Calculated properties

* a-Ga2O3, O atom (bonded to 3 Ga; 3.88 Å from the defect) at interstitial H (charge -1; as H on metal; nearest metals Ga at 1.6 Å, Ga at 2.2 Å, Ga at 2.5 Å, Ga at 2.6 Å and Ga at 3.2 Å): LAK on r²SCAN geometries (remark: such values missed their lab check; a learned potential made the glass; usually not the lowest form at this charge; includes a lasting rearrangement of the glass) nuclear quadrupole coupling constant C_Q of ¹⁷O 5.94 MHz
* alpha-Al2O3 (R-3c), C dopant on an O site (C_O), charge +3, C1 symmetry, local vibrational mode: the 2nd highest of 2, an asymmetric O-C-O stretch: HSE06 at r²SCAN's lattice (remark: its lab check passed, but had no case like this; may lie within the host's longitudinal optical band) harmonic wavenumber 987 1/cm
* MoI adsorbed on Si-precovered Mo(110) with 14.3 Si atoms per nm², simulation cell of 1.12 nm² in the surface plane: rev-vdW-DF2 (remark: the surface itself rearranges; an adsorbed state may be short-lived) q_Bader(ads) -0.03 e, change in surface work function after adsorption 0.33 eV, ω_max of the adsorbate (harmonic) 208 1/cm
* ordered Hf0.5Zr0.5O2 (Pc), Si dopant on a Hf site (Si_Hf), polar orthorhombic phase, Hf and Zr in alternate (001) planes, charge 0, atom: O with 1 Si at 1.62 Å, 1 Hf at 2.28 Å and 1 Zr at 2.30 Å, 1.6 Å from the defect: PBEsol ΔSCF on r²SCAN geometries (remark: such values missed their lab check) O 1s binding energy shift with respect to the corresponding site in the pristine bulk 1.10 eV, O 1s XPS chemical shift vs. the mean of all oxygen sites in the defect-free crystal 0.88 eV
* the gas-phase dissociative ionization e⁻ + As(O)H → AsO⁺ + H + 2 e⁻: B2GP-PLYP-D3(BJ)//ωB97X-D3(BJ) (remark: not checked against measurements) thermodynamic energy threshold E_thr at 0 K 10.64 eV
* 2×1-reconstructed Si0.5Ge0.5(100) surface, one H per dimer atom, etch step (*Ge)2(*SiH)GeH + H2O(g) + H2O(g) → (*Ge)2(*SiH)Ge(OH) + H2(g) + H2O(g) (H2O replacing H, with a second H2O as the proton's relay), lateral cell area of 1.22 nm²: rev-vdW-DF2//r²SCAN+rVV10 (remark: r2SCAN+rVV10 missed its lab check on barriers; one random arrangement of the alloy) Ea from the adsorbed state 1.54 eV, energy of the transition state relative to the isolated reactants 1.01 eV, reverse barrier from the adsorbed products 1.55 eV, effective barrier including desorption, defined as the largest rise from any state to a later state 1.54 eV
* Cu(111) surface with an adatom, reaction CuCl* + PEt3(g) → CuCl(PEt3)* at the added Cu atom (originally bonded to 3 Cu), lateral cell area of 1.37 nm²: rev-vdW-DF2//r²SCAN+rVV10 (remark: not checked against measurements) reaction energy of the ligand uptake step -1.91 eV
* single Co atom on freestanding 1T-SnS2 monolayer with one S vacancy in the top S layer: RPBE on r²SCAN+rVV10 geometries (remark: not checked against measurements) activation energy for penetration of the sheet from its lowest-energy site 2.44 eV
* polycrystalline θ-CuAl2 interconnect line with a 1 nm nonconducting liner, aspect ratio of 2, T = 295 K, totally diffuse walls, grain length matching line width: r²SCAN + a Boltzmann-Landauer line model (remark: not checked against measurements; some of the line model's inputs missed their lab checks; the grain boundaries' resistance may not be converged) interconnect line resistance per unit length, trench width 8 nm 3280 Ω/μm, interconnect line resistance per unit length, trench width 10 nm 1550 Ω/μm, interconnect line resistance per unit length, trench width 15 nm 442 Ω/μm, interconnect line resistance per unit length, trench width 20 nm 193 Ω/μm, interconnect line resistance per unit length, trench width 50 nm 17.7 Ω/μm, interconnect line resistance per unit length, trench width 12 nm 871 Ω/μm
* HfO2/SiO2 bilayer on (001) silicon, O atom (bonded to 2 Si at 1.60 to 1.73 Å with an angle of 159°; 3.3 Å from the defect's centre; at the Si/SiO2 interface at the channel's upper face) at interstitial H (charge -1; 0.4 Å into the Si from the Si/SiO2 interface at the channel's upper face) in a stack: HSE06 ΔSCF (remark: atoms' shifts narrowly missed their lab check; one small model of the interface) O 1s binding energy shift with respect to the same atom without the defect -1.33 eV
* monoclinic HfO2, missing O atom paired with a Nb dopant on a Hf site (v_O–Nb_Hf), 4-coordinate O site, mean O–Hf bond length 2.20 Å, spin-only moments 1 μB (charge 0) and 2 μB (charge -1): r²SCAN (remark: such barriers missed their lab check, and real ones can be far lower) ΔEb for electron capture, q = 0 (classical, from potential energy curves along the configuration coordinate) 0.00 eV, Marcus-theory energy barrier to electron capture, initial charge 0 0.00 eV
* single I dopant replacing a host atom 2.2 Å under the Rh(111) surface: RPBE on rescaled rev-vdW-DF2 geometries (remark: the same calculation in rev-vdW-DF2 missed its lab check on pure metals) energy to replace one rhodium atom with iodine, referred to gaseous HI less half a molecule of H2 and to solid rhodium 2.65 eV, impurity segregation energy, E(this site) − E(same site type 4.3 Å deep) -0.16 eV
* geminal-silanol-terminated α-quartz SiO2(0001) (9.7 OH nm⁻²), etch step (*O)2SiF2 + SF4(g) → (*O)SiF3 + *OSF3 (SF4 breaking the Si-O back bond), periodic slab with a lateral area of 1.44 nm²: r²SCAN+rVV10 slab HOMO energy vs. vacuum before the reaction step -8.17 eV, energy of the lowest unoccupied state of the initial slab, referenced to vacuum -1.95 eV, change Δp in the outward component of the cell's electric dipole moment from the starting surface to the final state with products adsorbed -0.04 e Å
* otherwise clean GaN(10-10), band of the antisymmetric Ga-N stretch of NH bonded to three Ga (mixed with the skeletal bend at NH bonded to three Ga; one mode per cell) at the reacting site before the step H* + H* → H2(g) (at two bonded surface atoms (Ga-H and N-H)), 1.3 nm² cell: r²SCAN+rVV10 d_avg of the bonds involved in the stretching mode 1.972 angstrom, longitudinal Cartesian force constant between the bonded atoms 7.7 eV/Å²
* the aqueous cleavage of the B-N bond of B(NH2)(OH)-NHB(NH2)2 (a cluster model of boron nitride) by OH⁻, 3 further explicit waters, etchant at 1 mol/L, associative path: r²SCAN-D4/SMD//B3LYP-D4 (remark: this method missed its lab check; the change with temperature is unreliable) log10(k_Eyring/s⁻¹) per bond at 80 °C with 1 mol/L etchant -0.5
* 4H-SiC (P63mc), O dopant on a C site paired with a B dopant on a Si site (O_C–B_Si), 4H polytype, charge +1, on the Si site with 4 C at 1.88 to 1.89 Å and the C site with 4 Si at 1.88 to 1.90 Å, atom: O with 3 Si at 1.84 to 1.85 Å, part of the defect: r²SCAN net Bader charge on O in the ground state -1.67 e
* clean Si(001)-2×1 terminated by a monolayer of Ge, neutral In atom on Si's site, 2.36 nm² slab cell: rev-vdW-DF2//r²SCAN+rVV10 (remark: r2SCAN+rVV10 missed its lab check; may include the trapping of the dopant's carrier) E_seg(9→2), negative = favourable -0.96 eV, energy of the atom in the third layer between the dimer rows relative to the ninth layer -0.49 eV, ΔE_seg (L9 → L3, sub-dimer-row site), <0 favourable -0.68 eV, layer-9-to-layer-4 segregation energy, inter-row position, negative values favour segregation -0.37 eV, E_seg, 9th → 6th layer (negative if favorable) -0.09 eV
* substitutional H at the Sc site 2.6 Å below the Al/Sc-terminated Al3Sc(111) surface, H sits at the side of the vacancy, whose formation is included: RPBE on rescaled rev-vdW-DF2 geometries (remark: the same calculation in rev-vdW-DF2 missed its lab check on pure metals; metastable, as the impurity lies lower away from the site) substitution energy (H taken from gaseous ½ H2, Sc returned to solid Sc) 2.50 eV, impurity segregation energy, E(this site) − E(same site type 4.9 Å deep) -0.38 eV
* reaction Ti(NH3)Cp2* → TiCp2* + NH3* on N/Ti-terminated TiN(100): harmonic transition-state theory on r²SCAN+rVV10//rev-vdW-DF2 (remark: the same calculation in rev-vdW-DF2 missed its lab check on barriers; the barrier may be far too high, as the path may not begin at the reactant's lowest pose) log₁₀ of the forward rate constant kf (s⁻¹) at 200 °C 5.9, log₁₀ of the forward rate constant kf (s⁻¹) at 300 °C 7.3, log₁₀ of the forward rate constant kf (s⁻¹) at 400 °C 8.3, 300 °C reverse rate constant per site at unit coverages, log10(k/s⁻¹) 6.4
* ordered PbZr0.5Ti0.5O3 (R3m), interstitial As atom (As_i): HSE06 (remark: a lower state may be missing; a further charge may be stable; this method missed its lab check) highest stable defect charge state 5 e
* hydroxylated rutile SnO2(110) with 4.7 terminal OH and 4.7 bridging OH per nm², reaction O-H* + MoO2Cl2 → O-MoO2Cl* + HCl (first ligand exchange), 1.29 nm² slab cell: rev-vdW-DF2//r²SCAN+rVV10 (remark: not checked against measurements; sensitive to the slab's thickness) adsorption energy of the reactant before it reacts (negative values mean binding) -0.68 eV, ΔE_rxn from the separated reactants to the separated products -0.07 eV, overall reaction energy at the best site found, separated reactants to separated products -0.12 eV, product-complex energy relative to the separated reactants (products adsorbed, not yet desorbed) -0.14 eV, desorption energy of the volatile product 0.07 eV
* gas-phase dissociative electron attachment e⁻ + SnMe3(SiH3) → SnMe2(SiH3)⁻ + CH3: B2GP-PLYP-D3(BJ)//ωB97X-D3(BJ) (remark: not checked against measurements) thermodynamic energy threshold E_thr at 0 K 0.96 eV
* reaction of the SiO2 model cluster Si(OSiH3)(OH)2-OSiH3 with HF2⁻ and NH4⁺ in water that breaks the Si–O bond, associative mechanism, 3 additional explicit waters, preformed etchant complex at 1 mol/L: LC-ωPBE-D3(BJ)/SMD//B3LYP-D4 (remark: this method missed its lab check) Gibbs free energy barrier at 25 °C (largest rise from the reactants or any preceding minimum) 60.1 kJ/mol, lg(k/s⁻¹) per bond from Eyring theory at 25 °C and c(preassociated etchant) = 1 mol/L 2.3
* m-ZrO2(-111) hydroxylated with 4.5 bridging OH nm⁻², reaction O-H* + Ru(tmm)(CO)3 → O-Ru(CO)3(tmm·H)* (Ru(tmm)(CO)3 = tricarbonyl(trimethylenemethane)ruthenium) at a full inhibitor layer of butylphosphonic acid (bound by BuPO3H2 + OH* → PC4H10O3* + H2O; 4.5 per nm²), lateral cell area: 1.33 nm²: rev-vdW-DF2//r²SCAN+rVV10 (remark: not checked against measurements; a structure isn't fully relaxed; from a constrained structure, not a true saddle; other bonds change too; the reference layer relaxed to a lower form) apparent barrier (transition state vs. separated reactants) 6.89 eV, activation barrier relative to the adsorbed state 7.40 eV, change in transition-state energy due to the inhibitor (inhibited − uninhibited, most favorable site on each) 6.50 eV
* non-crystalline InGaZnO4 carrying 6.9 OH per nm² of surface, Ga atom (bonded to 3 C, and to O of the surface) of intact adsorbed GaMe3, adsorbed at an areal density of 0.86/nm²: r²SCAN ΔSCF on r²SCAN+rVV10 geometries (remark: its lab check passed, but had no case like this; one small patch, and a learned potential made the glass; the surface is metastable, as it has a lower form; its calibration, in a metal, may not carry over; at best metastable, as a reacted form is lower) Ga 2p3/2 core ionization energy (relative to the vacuum level of the surface with no adsorbate, calibrated using one experimental peak) 1121.06 eV
* cleavage of the AlCl2–NC4H8 bond in gas-phase AlCl2(NC4H8), ligand: pyrrolidino: ωB97M-V//ωB97X-D3(BJ) (remark: not checked against measurements) dissociation energy at 0 K 4.01 eV
* SiH4 adsorbed on Si-terminated tetragonal MoSi2(112): rev-vdW-DF2 adsorption-induced change in zero-point energy 0.02 eV, q_Bader(ads) -0.02 e, work function change upon adsorption at one adsorbate per 1.24 nm² -0.03 eV, ω_max of the adsorbate (harmonic) 2177 1/cm
* amorphous In-Ga-Zn-O (In:Ga:Zn = 2:1:1), Ga atom (bonded to 4 O; 3.77 Å from the defect) at an O vacancy holding one H (charge -1; as H on metal; the missing O was bonded to 3 In and 1 Zn; nearest metals Ga at 1.6 Å, In at 1.7 Å, In at 2.4 Å, Zn at 3.0 Å and In at 3.6 Å): HSE06 on r²SCAN geometries (remark: such values missed their lab check; a learned potential made the glass; metals trap two of the electrons, and in HSE06 such forms are almost never as stable as charge +1) ⁷¹Ga QCC (C_Q) 19.7 MHz
* Sc-substituted wurtzite GaN (25% cation-site substitution), (0001) growth plane, 0% biaxial strain, disorder represented by a single quasi-random Ga36Sc12N48 supercell: r²SCAN+rVV10 (remark: not checked against measurements) electromechanical coupling factor kt² 7.2 %
* amorphous Si3N4 bearing 4.3 NH2 groups and 4.3 NH groups per square nanometer, surface N atom (bonded to H and 2 Si, and to Ru of the adsorbate; donating an H bond to N; 2.0 Å below the adsorbate-free surface's top heavy atom) beside intact adsorbed RuO4, adsorbed at an areal density of 0.86/nm²: r²SCAN+rVV10 (remark: one small patch, and a learned potential made the glass; the surface is metastable, as it has a lower form; a bond of the surface opens) N–H bond length 1.03 angstrom, N-Si bond length (min) 1.75 angstrom, longest N-Si bond distance 1.79 angstrom, N–Ru(ads) bond length 2.36 angstrom, H···acceptor distance of the hydrogen bond donated to N 2.26 angstrom
* gas-phase reaction Hf(CH3O)3Cp + SiH(NH2)3 → HfH(CH3O)3 + Si(NH2)3(cyclo[CHCHCHCHCH]), second reactant: a molecular model of a hydride on nitride; surface modeled: silicon nitride: r²SCAN-D4//ωB97X-D3(BJ) (remark: not checked against measurements; the saddle lies below the separated products; another of the model's groups binds in the highest saddle, which may lie too low) enthalpic barrier at 298 K from infinitely separated reactants along the singlet reaction path 89.6 kJ/mol
* bare Ru(0001) slab, (cyclopentadienyl)tris(dimethylamido)hafnium adsorbed on a full inhibitor layer of methanesulfonic acid (bound by MeSO3H → CH3SO3* + ½ H2; 5.7 per nm²), A = 1.57 nm², P = 10 Pa: transition-state theory on rev-vdW-DF2//r²SCAN+rVV10 (remark: not checked against measurements; with estimated vibrations) log10(equilibrium coverage) of the molecularly adsorbed species at 250 °C, as a fraction of sites and with reactions neglected -10.0